Simulation summary

PbSnTeS (Pmmm) by r2SCAN (remark: doubtful: the cell and its end members may not have kept one structure) -> mixing energy relative to PbSnS2 and PbSnTe2 in the P4/mmm structure 87.58 meV/atom